{"compound": "gaseous LaCl2", "system": "name: lanthanum dichloride", "method": "binary-encounter-Bethe (BEB) theory on Hartree-Fock orbitals with an ωB97M-V threshold", "remark": "not checked against measurements; Hartree-Fock's electronic state may differ from DFT's", "total electron-impact ionization cross section at 50 eV [Å²]": 12.3, "total electron-impact ionization cross section at 70 eV [Å²]": 12.4, "total electron-impact ionization cross section at 100 eV [Å²]": 11.6, "total electron-impact ionization cross section at 200 eV [Å²]": 8.75, "total electron-impact ionization cross section at 500 eV [Å²]": 4.93, "total electron-impact ionization cross section at 1000 eV [Å²]": 2.94}
{"compound": "gas-phase dissociative ionization e⁻ + Me2C=CH2 → CH3C(CH)CH3⁺ (rearranged) + H + 2 e⁻", "system": "parent molecule: isobutene", "method": "r2SCAN-D4//ωB97X-D3(BJ)", "thermochemical threshold energy at 0 K [eV]": 11.65}
{"compound": "Ba-doped antipolar orthorhombic Pbca ZrO2 with 3.12% Ba on the cation sites and 1.56% charge-compensating O vacancies on the O sites", "system": "clamped to the polar phase's (001) plane at -3% biaxial strain, in its own lowest orientation, one quasi-random Zr31BaO63 cell", "method": "r2SCAN+rVV10", "volume per cation site [Å³]": 33.57, "mean in-plane stress (positive if tensile) [GPa]": -3.4}
{"compound": "clean Mo(110)", "system": "inhibitor layer of diethyl sulfide (bound by Et2S → C2H5S* + C2H5*), 1.54 nm² cell", "method": "rev-vdW-DF2//r2SCAN+rVV10", "remark": "r2SCAN+rVV10 missed its lab check on layers' densities and losses", "reaction energy per added molecule (from 0 to 0.7 per nm²) [eV]": -3.54, "reaction energy per added molecule (from 0.7 to 1.3 per nm²) [eV]": -3.39, "reaction energy per added molecule (from 1.3 to 2 per nm²) [eV]": -3.09, "reaction energy per added molecule (from 2 to 2.6 per nm²) [eV]": -2.64, "reaction energy per added molecule (from 2.6 to 3.3 per nm²) [eV]": -1.04}
{"compound": "methylated amorphous SiO2 (a model of SiOCH), with 2.8 Si-CH3 and 1.4 OH per nm²", "system": "1-hexyne adsorbed, 1.45 nm² cell", "method": "HSE06-D3(BJ)//r2SCAN+rVV10", "remark": "not checked against measurements; one patch of a glass that a learned potential made; the slab may have a lower form", "molecular adsorption energy (negative if bound) [eV]": -0.86}
{"compound": "rutile TiO2", "system": "(100) film at +3% biaxial strain, space group Pnn2, the ideal rutile cell's axes", "method": "DFT-PBEsol", "remark": "not checked against measurements; the cell is polar, so this may be a frozen ferroelectric's response; undoped rutile TiO2 comes out much too soft", "ionic polarization from formal charges [μC/cm²]": 31.1}
{"compound": "h-BN", "system": "Fe_{B}, with the pure elements as reservoirs", "method": "rev-vdW-DF2 with HSE06 band edges", "remark": "not converged with the cell's size; not checked against measurements", "formation energy with Fermi level in mid gap [eV]": 6.33, "most stable charge with Fermi level in mid gap [e]": 0.00}
{"compound": "initially bare W(110), after adsorbing 28.3 O per nm²", "system": "0.85 nm² cell", "method": "r2SCAN+rVV10", "remark": "a rebuilt layer, which a real surface needn't reach; this method missed its lab check on level shifts", "work function [eV]": 6.94, "change in work function from the unmodified surface [eV]": 2.01}
{"compound": "bare α-Al2O3(0001)", "system": "ordered monolayer of the carboxylic acid C19H38O2 (R-COOH → RCOO* + H*, R = octadecyl, H* on a surface anion), 2.56 molecules per nm², 1 per cell", "method": "r2SCAN+rVV10 on rev-vdW-DF2 geometries", "remark": "this kind of calculation missed its lab check; such changes were mostly too negative; a surface atom has sunk, which raises the work function, and another form may be as low", "change in work function on coating (the step in the vacuum level, with no band bending) [eV]": 0.88}
{"compound": "clean Ru(0001)", "system": "band of the symmetric Ru-F stretch of F bonded to three Ru (one mode per cell) at the reacting site before the step F* + H* → HF (earlier: HF dissociates at a bond to H), 1.0 nm² cell", "method": "DFT-PBEsol", "remark": "not checked against measurements", "infrared intensity (per cell, field normal to the surface) [km/mol]": 6.2}
{"compound": "the gas-phase dissociative electron attachment e⁻ + SbHF → SbF⁻ + H", "method": "ωB97M-V//ωB97X-D3(BJ)", "remark": "not checked against measurements", "thermochemical threshold energy at 0 K [eV]": 1.25}
{"compound": "amorphous oxide with a metal composition of In:Ga:Zn = 2:2:1", "system": "Ga atom (bonded to 5 O at 1.84 to 2.31 Å), defect-free, quenched sample 3", "method": "HSE06 on r2SCAN geometries", "remark": "such values missed their lab check; a learned potential made the glass", "quadrupole coupling C_Q of ⁷¹Ga [MHz]": -24.7}
{"compound": "In/W co-substituted rutile TiO2 (2 In and 1 W per 8 f.u., each replacing one Ti)", "system": "lowest arrangement found, stress-free, space group Imm2, the ideal rutile cell's axes a ≤ b", "method": "DFT-PBEsol", "remark": "the same calculation in PBEsol on the r2SCAN+rVV10 structure missed its lab check", "optical permittivity along a": 5.81, "optical permittivity along b": 5.81, "optical permittivity along c": 6.55}
{"compound": "the aqueous oxidation of the Si-Si bond of SiH-Si at a corner of a ten-atom cage cut from silicon and capped with H, as on a (111) face (a cluster model of silicon) by H2O2", "system": "3 further explicit waters, etchant at 1 mol/L, one-step oxidation", "method": "LC-ωPBE-D3(BJ)/SMD//B3LYP-D4", "remark": "this method missed its lab check; the change with temperature is unreliable", "log10 of the Eyring rate per bond in s⁻¹ (80 °C, 1 mol/L of etchant)": -9.4}
{"compound": "amorphous HfO2 with 6.7 F per nm²", "system": "C atom (bonded to H and 2 C; one of 3 alike) of intact adsorbed pyridine, coverage 0.84 per nm²", "method": "PBEsol ΔSCF on r2SCAN+rVV10 geometries", "remark": "not checked against measurements; one small patch, and a learned potential made the glass; the surface is metastable, as it has a lower form", "core-level C 1s binding-energy shift (relative to C bonded to H and 2 C in gaseous pyridine, 1.39 and 1.39 Å from its heavy neighbours) [eV]": 0.10}
{"compound": "ScPtP", "space_group": "Pnma", "system": "r2SCAN structure, axes b < a < c", "method": "r2SCAN + Boltzmann transport with a constant mean free path", "remark": "not checked against measurements; its Fermi surface is small, so slight doping could change this greatly", "transverse orbital magnetoresistance Δρ/ρ (averaged over three axes, with field times mean free path at 100 T nm) [%]": 4.4, "transverse orbital magnetoresistance Δρ/ρ (averaged over three axes, with field times mean free path at 1000 T nm) [%]": 200, "longitudinal orbital magnetoresistance Δρ/ρ (averaged over three axes, with field times mean free path at 100 T nm) [%]": 1.4, "longitudinal orbital magnetoresistance Δρ/ρ (averaged over three axes, with field times mean free path at 1000 T nm) [%]": 33}
{"compound": "interstitial hydrogen in amorphous indium gallium zinc oxide (In:Ga:Zn = 2:1:2)", "system": "161-atom sample no. 3, Fermi level at the conduction band minimum, against ½H2", "method": "HSE06 (relaxed in HSE06)", "remark": "a learned potential made the glass; not checked against measurements", "formation energy at the most stable site (charge +1) [eV]": -1.13, "formation energy at the most stable site (charge -1, counting only the hydride at -1) [eV]": 0.98, "formation energy at the most stable site (charge -1, as a hydroxyl beside two trapped electrons) [eV]": 0.35}
{"compound": "layer of OH adsorbed on the silicon/titanium-terminated (131) face of TiSi2 in the C54 structure (indexed with a < b < c)", "system": "1.11 nm² cell", "method": "rev-vdW-DF2", "work function (0.9 per nm²) [eV]": 4.28, "mean Bader charge per adsorbate (0.9 per nm²) [e]": -0.56, "work function (2.7 per nm²) [eV]": 4.14, "mean Bader charge per adsorbate (2.7 per nm²) [e]": -0.56, "work function (5.4 per nm²) [eV]": 4.09, "mean Bader charge per adsorbate (5.4 per nm²) [e]": -0.69}
{"compound": "second transition state for H3PO4-assisted hydrolysis of the Si–O bond in the SiO2 cluster model Si(OSiH3)(OH)F-OSiH3 in aqueous solution", "system": "3 further explicit waters, etchant at 1 mol/L, associative path; at this point: H transfer", "method": "ωB97M-V/SMD//B3LYP-D4", "Si-O Wiberg bond order (bond to the leaving group)": 0.54, "intrinsic atomic orbital charge on the central Si [e]": 1.92, "intrinsic atomic orbital charge on the leaving O [e]": -1.01}
{"compound": "polar orthorhombic (Pca21) HfO2 with Ti on 6.25% of the cation sites", "system": "(001) film at 0% biaxial strain, one quasi-random Hf30Ti2O64 cell, single domain, axis 1 the long one and 3 along the polarization as counted from fluorite", "method": "DFT-r2SCAN", "remark": "not checked against measurements", "piezoelectric constant e33 [C/m²]": -1.64, "piezoelectric constant e31 [C/m²]": -2.83, "piezoelectric constant e32 [C/m²]": -1.95, "piezoelectric constant e15 [C/m²]": -0.52, "piezoelectric constant e24 [C/m²]": 0.57}
{"compound": "the gas-phase dissociation Ga(NEt2)3 → Ga(NEt2)2 + NEt2", "method": "r2SCAN-D4//ωB97X-D3(BJ)", "remark": "not checked against measurements", "bond dissociation energy at 0 K [eV]": 2.81}
{"compound": "silicon (100) surface in the 2×1 reconstruction with one hydrogen atom at each end of every dimer", "system": "etch step (*Si)2(*SiH)SnF + HF(g) → (*Si)2SnF2 + *SiH2 (HF breaking the Sn-Si dimer bond; Sn in place of the reacting Si atom), 1.18 nm² cell", "method": "r2SCAN+rVV10", "remark": "this method missed its lab check on barriers", "activation barrier (from the adsorbed state) [eV]": 1.35, "transition-state energy (relative to the separated reactants) [eV]": 0.71, "reverse barrier [eV]": 1.29}
{"compound": "slab model of the orthorhombic Pca21 ZrO2 (011) surface (free-standing, 3 cation layers)", "system": "polar axis c, bare, faces named by its polarization as cut", "method": "LDA on r2SCAN+rVV10 geometries", "remark": "not checked against measurements; the film left that phase as it relaxed, and what it became depends on the search", "excess energy per surface area (mean of both faces, relative to the crystal) [J/m²]": 1.609, "energy relative to the bulk monoclinic (P21/c) phase [meV per cation]": 1306.8, "vacuum level at the polarization's positive face minus that at its negative face [eV]": -1.23}
{"compound": "La/Ta co-substituted rutile TiO2 (1 La and 1 Ta per 16 f.u., each replacing one Ti)", "system": "lowest arrangement found, stress-free, space group P1, the ideal rutile cell's axes a ≤ b, single domain at 0 K and fixed strain", "method": "DFT-PBEsol", "remark": "the same calculation in r2SCAN+rVV10 missed its lab check; the rutile cell is partly reconstructed; the rutile cell can't hold a distortion that may lower it; the cell is polar, so this may be a frozen ferroelectric's response; undoped rutile TiO2 comes out much too soft", "permittivity between fields of ±1 MV/cm (along c)": 195, "polarization induced by 1 MV/cm (along c, in the stiffer sense) [μC/cm²]": 15.49, "energy density stored at 1 MV/cm (along c, in the stiffer sense) [J/cm³]": 7.45, "polarization induced by 1 MV/cm (along c, in the softer sense) [μC/cm²]": 18.82, "energy density stored at 1 MV/cm (along c, in the softer sense) [J/cm³]": 9.52}